DFT results

the reaction SiCl4* → SiCl3* + Cl* on Ni-terminated δ-Ni2Si(100) (axes b < a < c) was studied in r2SCAN+rVV10//rev-vdW-DF2 (remark: the same calculation in rev-vdW-DF2 missed its lab check; the saddle is mainly another motion than the bond's breaking), where its ETS − EIS, with the adsorbed reactant as initial state equals 0.45 eV and its transition-state energy referenced to the vapor-phase reactant equals -0.70 eV.